DFT results

a (001) slab of Hf0.5Zr0.5O2 in the monoclinic P21/c phase between shorted Ru(0001) capacitor plates (8 cation planes thick, ordered alloy, clamped to the polar phase's lattice, twofold axis a along the polar phase's long axis, hcp Ru strained to fit the film, abrupt single-domain model) was studied in TASK on r²SCAN+rVV10 geometries (remark: not checked against measurements; the electrode is strained by up to 5.9%), where its magnitude of the film's internal electric field along the surface normal equals 0.0 MV/cm.

The reaction [C6H6N]* + CoCp2 → C5H5* + [C6H6N]Co(C5H5) (CoCp2 = bis(cyclopentadienyl)cobalt) at a full inhibitor layer of aniline (bound by aniline → C6H6N* + ½ H2; 5.4 per nm²), less one molecule per cell, on bare Cu(111) surface (1.48 nm² supercell) was studied in rev-vdW-DF2//r²SCAN+rVV10 (remark: not checked against measurements; a lower path may exist; an inhibitor lifts off the surface, over an unknown barrier; from a constrained structure, not a true saddle), where its TS energy relative to separated reactants equals 3.57 eV and its reaction barrier from the adsorbed state equals 4.34 eV.

Within harmonic transition-state theory on rev-vdW-DF2, the bond scission of adsorbed Mo(CH2CHCH2) that gives Mo(CH2CHCH)* and H* on molybdenum (110) (remark: this method missed its lab check on barriers) is found to have a log₁₀ of the forward rate constant k_f (s⁻¹) at 200 °C of 5.7, a log₁₀ of the forward rate constant k_f (s⁻¹) at 300 °C of 7.0, a log₁₀ of the forward rate constant k_f (s⁻¹) at 400 °C of 8.0 and a common logarithm of the rate constant of the back reaction in s⁻¹ per site, at 300 °C and unit coverages of 4.0.

the second transition state in the aqueous cleavage of the Si-Sn bond of SiH2(OH)-SnH3 (a cluster model of SiGeSn) by F⁻ (3 further explicit waters, etchant at 1 mol/L, direct path with no adduct; at this point: H transfer) was studied in ωB97M-V/SMD//B3LYP-D4, where its IAO-derived charge of the silicon center equals 1.42 e and its IAO charge q(Sn) of the leaving atom equals 0.17 e.

AbA CaC AbA CaC AbA-stacked 5-layer MoSe2 (site letters run upward through the stack, cations lowercase and anions uppercase) was studied in rev-vdW-DF2 with spin-orbit coupling (remark: not checked against measurements), where its zone-center VBM energy with the top-side vacuum level set to zero equals -5.232 eV, its contribution of layer 1 from the bottom to the valence band maximum equals 5 %, its contribution of layer 2 from the bottom to the valence band maximum equals 24 %, its contribution of layer 3 from the bottom to the valence band maximum equals 41 %, its contribution of layer 4 from the bottom to the valence band maximum equals 24 % and its contribution of layer 5 from the bottom to the valence band maximum equals 5 %.

Within DFT-PBEsol, zinc- and fluorine-doped TiO2 of the α-PbO2 type (1 Zn in place of titanium and 2 F in place of oxygen in 8 formula units) (lowest in energy of the arrangements tried, cell shape and volume relaxed) (remark: the same calculation in r2SCAN+rVV10 missed its lab check; these methods wrongly put other TiO2 phases below rutile; the α-PbO2-type cell's phonons weren't tested) is found to have an energy relative to rutile of 8.1 meV per formula unit.

Within LDA on r²SCAN+rVV10 geometries, a shorted capacitor of wurtzite AlN (0001) between Ti-ended TiN(111) electrodes (10 cation planes thick, rock-salt TiN strained to fit the film, abrupt single-domain model) (remark: the same calculation in r2SCAN+rVV10 missed its lab check; sensitive to spin; includes any change in the interface's bonding) is found to have a change in electron Schottky barrier height on polarization reversal (P away from minus toward the electrode) of -0.29 eV.

Within PBEsol ΔSCF on r²SCAN+rVV10 geometries, an F atom (bonded to N of the surface) of reacted ClF3 (split into ClF2 (with no bond to the surface) and F (on N)) on β-Si3N4(0001) with 6.0 NH2 and 6.0 NH per nm² (coverage 0.67 per nm²) (remark: not checked against measurements; other products may be lower; less sure, as electrons probably drifted into a level that the hole pulls down) is found to have a F 1s core-level shift vs. the mean of the non-equivalent Cl-bonded F sites in gaseous ClF3 of -2.57 eV.

Within DFT-HSE06, an O vacancy with added N near the interface of amorphous SiO2 on amorphous InGaZnO4 (1.3 Å into the amorphous InGaZnO4 from interface 1) (remark: one site in one model; shallow levels aren't counted; the passivant doesn't stay bonded at the defect; includes a wider rearrangement of the stack) is found to have a thermodynamically stable charge state with E_F at the valence band maximum of amorphous InGaZnO4 of 4 e and a stable defect charge for the Fermi level at the bottom of the conduction band of amorphous InGaZnO4 of -1 e.

the gas-phase abstraction reaction of MoO2F2 with SiH3 to give MoO2F and SiH3F was studied in ωB97X-D3(BJ), where its ΔS_rxn at 298 K and 1 bar equals 15.8 J/(mol K) and its zero-point energy correction to the reaction enthalpy equals 7.3 kJ/mol.

Within transition-state theory on optB88-vdW//r²SCAN+rVV10, the reaction O-H* + HfCl4 → O-HfCl3* + HCl at a full inhibitor layer of butylamine (bound by BuNH2 + OH* → C4H10N* + H2O; 4.2 per nm²), less one molecule per cell, on a-HfO2 slab with 6.7 surface OH per nm² (A = 1.19 nm², P = 10 Pa) (remark: not checked against measurements; an unconfirmed saddle; one patch of a glass that a learned potential made; the separated products may be too high; with estimated vibrations) is found to have a log10 of the net turnover frequency in s⁻¹ at 150 °C, neglecting competing reactions of 1.2, a log10 of the net turnover frequency in s⁻¹ at 250 °C, neglecting competing reactions of 3.4 and a log10 of the net turnover frequency in s⁻¹ at 350 °C, neglecting competing reactions of 4.0.

The band of the rock of SiH3 bonded to Ge (2 modes per cell) at the reacting site after the step SiH4(g) → SiH3* + H* (at the two atoms of one dimer (bare Ge and bare Ge)) on otherwise H-covered Si(001)-2×1 (2.4 nm² cell) was studied in DFT-PBEsol (remark: not checked against measurements; the product may have lower forms; rough, from few k-points), where its integrated IR absorption intensity per cell, summed over both in-plane polarisations equals 23 km/mol.

the aqueous-phase conversion of [TaF4(OH)2]⁻ to [TaOF4(OH)]²⁻ with release of H⁺ was studied in PBE0-D3(BJ)/SMD//B3LYP-D4 with no outer waters and a literature proton hydration energy (remark: the same calculation in ωB97M-V/SMD missed its lab check; the method's mean absolute error on like measurements is 4.1 log units), where its dissociation constant (pKa, 25 °C) equals 11.3.

The reaction [CHO2]* + Ru(EtCp)2 → EtCp* + [CHO2]Ru(EtCp) (Ru(EtCp)2 = bis(ethylcyclopentadienyl)ruthenium) at a full inhibitor layer of HCOOH (bound by HCOOH + OH* → CHO2* + H2O; 1.4 per nm²), less one molecule per cell, on amorphous SiO2 with a methylated surface, used as a model of SiOCH, having 2.8 Si-CH3 and 1.4 OH per square nanometer (1.45 nm² supercell) was studied in r²SCAN+rVV10 (remark: not checked against measurements; one patch of a glass that a learned potential made; the slab may have a lower form), where its ΔE_rxn (separated reactants → adsorbed products) equals 1.80 eV and its ΔE_r for non-interacting reactants going to non-interacting products equals 2.97 eV.

the electron-attachment-induced cleavage of vapor-phase WF2Cl into neutral WFCl and the atomic fluorine anion was studied in B2GP-PLYP-D3(BJ)//ωB97X-D3(BJ) (remark: not checked against measurements; a ground state's spin is unsure), where its reaction threshold energy from thermochemistry at 0 K equals 2.11 eV.

Within ωB97M-V//PBE0-D3(BJ), the gas-phase reaction LaCl2(NH2) → LaCl2 + NH2 (remark: not checked against measurements) is found to have a BDE_298 of 426.3 kJ/mol, a Δ_rG (298 K, 1 bar) of 383 kJ/mol, a Δ_rG (500 K, 1 bar) of 353 kJ/mol and a Δ_rG (700 K, 1 bar) of 323 kJ/mol.